Computed values

GaAs0.875P0.125/Al0.5Ga0.5As0.4375P0.5625 on GaAs(110) / HSE06 with spin–orbit coupling / CBO (second layer − the first layer): 0.149 eV / VBO (first layer − the second layer): 0.438 eV / calculated Eg(first layer): 1.39 eV / calculated Eg(second layer): 1.97 eV
Pm-3m LaAlO3(110) on Ia-3 Dy2O3(110) / r2SCAN+rVV10 with HSE06 band edges (remark: 4f levels left out) / VBO (film − the substrate): -0.252 eV / CBO (film − the substrate): -0.875 eV
Bi2MgO6(100) (P4_2/mnm)/SiO2(001) (I-42d) heterostructure / r2SCAN+rVV10 with HSE06 band edges / VBO (film − the substrate): 0.218 eV / CBO (film − the substrate): -6.54 eV
ZnGeAs2(100) (I-42d)/CaZrO3(010) (Pnma) heterostructure / r2SCAN+rVV10 with HSE06 band edges / VBO (film − the substrate): 3.07 eV / CBO (film − the substrate): -1.54 eV
4H-SiC–amorphous Nd0.6Sc0.4O1.5 interface / r2SCAN meta-GGA (remark: a learned potential made the glass) / insulator density: 5.56 g/cc / insulator's high-frequency relative permittivity ε∞: 4.06
InBr(110) (Cmcm)/ZrO2(11-1) (P2_1/c) heterostructure / r2SCAN+rVV10 with HSE06 band edges / VBO (film − the substrate): 3.00 eV / CBO (film − the substrate): -0.892 eV
interface between PdSi and Ge(111) / r2SCAN with HSE06 band edges / Schottky barrier height for electrons: 0.668 eV / Schottky barrier height for holes: -0.0153 eV
TaNi2(112) (I4/mmm)/PbTiO3(100) (P4mm) interface / r2SCAN+rVV10 with HSE06 band edges (remark: this method failed a lab check: a barrier's change between two metals on one substrate) / Schottky barrier height for electrons: 0.450 eV / Schottky barrier height for holes: 2.41 eV
SrZrO3(101) (Pnma)/XeF2(101) (I4/mmm) heterostructure / r2SCAN+rVV10 with HSE06 band edges / VBO (film − the substrate): 1.46 eV / CBO (film − the substrate): 2.88 eV
BaTiO3(11-20) (R3m)/NaInS2(10-14) (R-3m) heterostructure / r2SCAN+rVV10 with HSE06 band edges / VBO (film − the substrate): -1.68 eV / CBO (film − the substrate): -0.820 eV
NbN(10-11) (P-6m2) grown on ZnS(110) (F-43m) / r2SCAN+rVV10 (remark: this method failed a lab check: work of separation) / W_sep: 2.24 J m⁻²
interface between MoSi2 and InAs(001) / r2SCAN with HSE06 band edges (remark: this method failed a lab check: a barrier's change between two contacts on one III–V crystal; this method failed a lab check: a barrier's change between two nitrides or other such compounds on Si or Ge) / Schottky barrier height for electrons: -0.262 eV / Schottky barrier height for holes: 0.512 eV
Al0.1875Ga0.8125As–In0.0625Al0.3125Ga0.625P heterointerface, pseudomorphic on In0.375Ga0.625P(001) / HSE06 with spin–orbit coupling / CBO (second layer − the first layer): -0.136 eV / VBO (first layer − the second layer): 0.488 eV / calculated Eg(first layer): 1.58 eV / calculated Eg(second layer): 1.93 eV
P4/nmm LaOF(101) on I4/mmm Li2CN2(101) / r2SCAN+rVV10 with HSE06 band edges / VBO (film − the substrate): -1.45 eV / CBO (film − the substrate): 0.0264 eV
R-3c NdAlO3(0001) on P42/mnm TiO2(101) / r2SCAN+rVV10 with HSE06 band edges (remark: 4f levels left out) / VBO (film − the substrate): -0.731 eV / CBO (film − the substrate): 1.57 eV
P6/mmm NbB2(10-11) on P-4m2 InGaAs2(100) [zincblende (110)] / r2SCAN+rVV10 with HSE06 band edges (remark: this method failed a lab check: a barrier's change between two metals on one substrate) / Schottky barrier height for electrons: -0.241 eV / Schottky barrier height for holes: 0.800 eV
HfGeTe4(010) (Cmc2_1)/AlAs(110) (F-43m) heterostructure / r2SCAN+rVV10 with HSE06 band edges / VBO (film − the substrate): 0.408 eV / CBO (film − the substrate): -0.920 eV
I4/mmm In(110) on Pm-3n Mo3Si(100) / r2SCAN+rVV10 / W_sep: 2.87 J m⁻² / d_min (film–substrate): 2.72 Å / Φ(film) − Φ(substrate): 0.0858 eV
Si0.5Ge0.5–Ge heterointerface, pseudomorphic on Si(001) / HSE06 with spin–orbit coupling / CBO (second layer − the first layer): 0.216 eV / VBO (first layer − the second layer): -0.541 eV / calculated Eg(first layer): 0.781 eV / calculated Eg(second layer): 0.455 eV
La2BiO2(101) (I4/mmm) grown on NiB(111) (Cmcm) / r2SCAN+rVV10 / W_sep: 1.93 J m⁻² / d_min (film–substrate): 1.41 Å / Φ(film) − Φ(substrate): -3.65 eV
K(110) (Im-3m) grown on MoS2(0001) (R3m) / r2SCAN+rVV10 (remark: this method failed a lab check: work of separation) / W_sep: 0.684 J m⁻²
Nb3Au(110) (Pm-3n) grown on AlSb(110) (F-43m) / r2SCAN+rVV10 / d_min (film–substrate): 2.53 Å / interfacial dipole shift: -0.683 eV
interface between Cr3Si and ZnS(110) / r2SCAN with HSE06 band edges (remark: this method failed a lab check: a barrier's change between two contacts on one III–V crystal; this method failed a lab check: a barrier's change between two nitrides or other such compounds on Si or Ge) / Schottky barrier height for electrons: 1.55 eV / Schottky barrier height for holes: 1.80 eV
ZnO(11-20) (P6_3mc)/BeAl2O4(101) (Pnma) heterostructure / r2SCAN+rVV10 with HSE06 band edges / VBO (film − the substrate): 1.50 eV / CBO (film − the substrate): -4.38 eV
GaP(110) (F-43m) grown on HfSiO4(110) (I4_1/amd) / r2SCAN+rVV10 / W_sep: 0.439 J m⁻² / d_min (film–substrate): 2.03 Å / interfacial dipole shift: 0.841 eV
Fm-3m NaBr(100) on P63/mmc WS2(0001) / r2SCAN+rVV10 / W_sep: 0.226 J m⁻² / d_min (film–substrate): 3.38 Å / interfacial dipole shift: 0.0685 eV
monolayer SnS2 on RuAl(110) / r2SCAN+rVV10 (remark: the sheet didn't stay whole) / unrelaxed interfacial cleavage energy: 5.45 J m⁻² / interfacial spacing: 1.81 Å / contact work function: 4.85 eV / vacuum level shift on adding the 2D layer: 0.946 eV
interface between La and AlGaSb2(110) / r2SCAN meta-GGA / interface energy E_int: -2.99 J m⁻²
AlN(11-20) (P6_3mc) grown on Zn2PN3(100) (Cmc2_1) / r2SCAN+rVV10 / W_sep: 4.15 J m⁻² / d_min (film–substrate): 1.94 Å / interfacial dipole shift: 0.642 eV
tetragonal Sc2MgGa2 (P4/mbm) / r2SCAN meta-GGA / magnetic moment: 0.00 μ_B/atom
film of GaNb on amorphous HfO2 / r2SCAN meta-GGA (remark: a learned potential made the glass) / separated-electrode WF: 4.22 eV / work of separation with slabs frozen at the interface geometry: 1.23 J m⁻²
PtCoO2(0001) (R-3m) grown on GeSb2Te4(0001) (R-3m) / r2SCAN+rVV10 (remark: this method failed a lab check: work of separation) / W_sep: 2.65 J m⁻²